First-principles data

interface between Pt (111) and KTaO3 (110)
functional: r2SCAN+rVV10
interface spacing: 1.82 angstrom